Simulation summary

| Compound | Case | Method | Remark | Ti 2p3/2 chemical shift referenced to the substrate's own Ti 2p3/2 line [eV] |
|---|---|---|---|---|
| bare TiN(100) | surface Ti atom (bonded to 5 N, and to N of the adsorbate; level with the adsorbate-free surface's top heavy atom; one of 3 alike) beside the adsorbed product of the step ZrCp(NMe2)3 → Zr(C5H5)(NMe2)2* + NMe2*, coverage 0.86 per nm² | PBEsol ΔSCF on r2SCAN+rVV10 geometries | its lab check passed, but had no case like this; the program warned about the relaxation's electronic state; the product may have lower forms | 0.07 |